Within r2SCAN meta-GGA, Σ3 (111)[1-10] symmetric tilt grain boundary of CsCl-structured NiAl with H in interstitial sites (1.76 solute atoms/nm²) is found to have a shortest H-Ni distance of 1.59 Å, a Bader charge of the H solute of -0.56 e and an expansion normal to the boundary, relative to the clean one of 0.04 Å.
H trapped at a vacancy of Ni in NiSi (Pnma) (H next to 1 Ni and 1 Si) was studied in r2SCAN meta-GGA, where its shortest H-Ni distance equals 1.55 Å, its shortest H-Si distance equals 1.74 Å and its distance of H from the nearest ideal Ni site (a vacated one) equals 1.17 Å.